{"formula": "trigonal NaTlPaCl6", "sg": "P-31c", "xc": "HSE06 hybrid DFT", "calculated electronic band gap [eV]": 3.41}